Formula, Symmetry, System, Theory, RPBE adsorption energy of COOH [eV], RPBE adsorption energy of HCOO [eV], Difference in adsorption energies ΔΔE_ads(COOH − HCOO) at the RPBE level [eV]
tetragonal In2Ni, I4/mcm, (110) facet, RPBE, 0.03, -0.90, 0.93